Computed values

| Crystal | Symmetry | Case | Theory | Remark | Result |
|---|---|---|---|---|---|
| CoSi (cobalt silicide) | #198 | Sb at the Co position | RPBE | not checked against measurements; may not be converged with the cell's size | ΔE$_{f}$ relative to the most stable Sb site (Co-rich limit set by E$_{f}$ = 0 for a native defect) 5.05 eV; ΔE$_{f}$ relative to the most stable Sb site (Si-rich limit set by E$_{f}$ = 0 for a native defect) 1.60 eV; ΔE$_{f}$ relative to the most stable Sb site (midpoint chemical potentials) 3.33 eV |
| MoSi$_{2}$ (molybdenum silicide) | #139 | Sb at the Si position | DFT (PBEsol) | not checked against measurements | ΔE$_{f}$ relative to the most stable Sb site (Mo-rich limit set by E$_{f}$ = 0 for a native defect) 0.00 eV; ΔE$_{f}$ relative to the most stable Sb site (Si-rich limit set by E$_{f}$ = 0 for a native defect) 0.16 eV; ΔE$_{f}$ relative to the most stable Sb site (midpoint chemical potentials) 0.00 eV |
| intermetallic CuAl$_{2}$ | #140 | Sb at the Al position | RPBE | not checked against measurements | ΔE$_{f}$ relative to the most stable Sb site (Cu-rich limit set by E$_{f}$ = 0 for a native defect) 0.00 eV; ΔE$_{f}$ relative to the most stable Sb site (Al-rich limit set by E$_{f}$ = 0 for a native defect) 0.00 eV; ΔE$_{f}$ relative to the most stable Sb site (midpoint chemical potentials) 0.00 eV |